{"compound": "Cl diffusion along the Σ5 (001) twist grain boundary in fcc Ir", "method": "RPBE", "remark": "the same calculation in r2SCAN missed its lab check", "segregation energy from its most stable site in bulk Ir (negative if bound) [eV]": -2.04}
{"compound": "interphase-boundary diffusion of N along coincidence-matched Ir(111)/Ta-terminated WC-prototype TaN(0001)", "system": "16:13 lattice match, 13.9° rotation, strains of 2.7% and 2.7% in TaN", "method": "DFT (PBEsol)", "remark": "the same calculation in r2SCAN missed its lab check; an idealized interface", "segregation energy from its most stable site in bulk Ir (negative if bound) [eV]": -3.09}
{"compound": "migration of boron in the plane of the coincidence interface between Ir(111) and the Ti-terminated (111) face of TiN", "system": "16:13 lattice match, 13.9° rotation, strains of 0.8% and 0.8% in TiN", "method": "DFT (r2SCAN)", "remark": "this method missed its lab check; an idealized interface", "segregation energy from its most stable site in bulk Ir (negative if bound) [eV]": -0.84}
{"compound": "O diffusion along the coincidence interface of Ir(111) with bcc Ta(110)", "system": "6:5 interface supercell, azimuthal rotation 19.5°, misfit strain of 0.8% and -1.3% taken up by Ta", "method": "DFT (r2SCAN)", "remark": "this method missed its lab check; an idealized interface; metastable, as the host can rebuild around the defect; the defect probably lies lower away from the interface", "segregation energy from its most stable site in bulk Ir (negative if bound) [eV]": -2.97}